1. C [Fd-3m], Be on C's site next to Be on C's site, charge +1, spin 1/2, about Cs symmetry, nucleus: Be with 3 C at 1.80 to 1.86 Å and 1 Be at 1.84 Å, part of the defect, 1.8 Å from the atom with the most spin: HSE06 principal ⁹Be hyperfine coupling smallest in magnitude 3.97 MHz, ⁹Be hyperfine eigenvalue with the intermediate magnitude 9.48 MHz, ⁹Be hyperfine tensor principal value of greatest absolute size 10.2 MHz
2. 4H-carborundum, complex of Al at the Si position and Be at the Si position, 4H polytype, charge -1, spin 1, on the hexagonal site of Si and the hexagonal site of Si, about C1 symmetry, nucleus: Be with 3 C at 1.78 to 1.90 Å, part of the defect, 2.19 Å from the atom with the most spin: HSE06 (remark: the ground state is unsure) principal ⁹Be hyperfine coupling smallest in magnitude 2.80 MHz, ⁹Be hyperfine eigenvalue with the intermediate magnitude 3.60 MHz, ⁹Be hyperfine tensor principal value of greatest absolute size 5.48 MHz
3. wurtzite aluminium nitride, complex of Be at the Al position and Sc at the Al position, charge 0, spin 1/2, about C1 symmetry, nucleus: Be with 3 N at 1.68 to 1.74 Å, part of the defect, 2.6 Å from the atom with the most spin: HSE06 principal ⁹Be hyperfine coupling smallest in magnitude -0.08 MHz, ⁹Be hyperfine eigenvalue with the intermediate magnitude 1.59 MHz, ⁹Be hyperfine tensor principal value of greatest absolute size 1.59 MHz